At the Tersoff (force field) level, ordered Ge0.3Si0.7 (No. 160) (+1.6% biaxial strain parallel to (010), zero out-of-plane strain) shows a strain energy per atom of 7.140 meV/atom and a mean in-plane normal stress in the tension-positive convention of 3.312 GPa.
At the DFT-LDA level, B2 Ga3 N1 P4 (No. 160) (shear strain of +4.5% between the [0001] and [11-20] directions) shows a strain energy per atom of 6.139 meV/atom and a shearing stress (τ) of 2.920 GPa.
At the PET-OMat-S (machine-learned potential) level, Al1 Co1 Cu2 (No. 71) (+0.75% isotropic strain within the (001) plane) shows a strain energy per atom of 1.350 meV/atom and a mean in-plane normal stress in the tension-positive convention of 2.344 GPa.
At the GGA-PBEsol level, chalcopyrite CuInSe2 (I-42d) (+1.6% biaxial strain in the (100) plane) shows a strain energy per atom of 2.133 meV/atom and a mean in-plane normal stress in the tension-positive convention of 0.957 GPa.
According to GGA-PBE, ReO3-type tungstic oxide (uniaxial strain ∥ [111]: -2.4%) has a strain energy per atom of 4.807 meV/atom and a longitudinal stress in uniaxial tension (+) or compression (−) of -4.418 GPa.
At the PET-MAD-S 1.6 (machine-learned potential) level, C1 N7 Ta8 (No. 6) (+3% strain along the [100] axis, no transverse cell relaxation) shows a strain energy per atom of 22.26 meV/atom and a longitudinal stress in uniaxial tension (+) or compression (−) of 10.76 GPa.
According to Tersoff (force field), 4H-SiC (P63mc) (+2.4% biaxial strain in the (0001) plane) has a strain energy per atom of 20.94 meV/atom and a mean in-plane normal stress in the tension-positive convention of 13.22 GPa.
According to PET-OMat-S (machine-learned potential), ordered Hg0.5Zn0.5S (No. 156) (+2% biaxial strain parallel to (11-20), zero out-of-plane strain) has a strain energy per atom of 7.668 meV/atom and a mean in-plane normal stress in the tension-positive convention of 2.503 GPa.